Simulation summary

compound & symmetry & method & density of states within about 0.4 eV of the Fermi level [states/eV per atom] \\
\hline
La$_{3}$Ag$_{2}$Al$_{7}$ & R$\bar{3}$m & HSEsol & 0.330 \\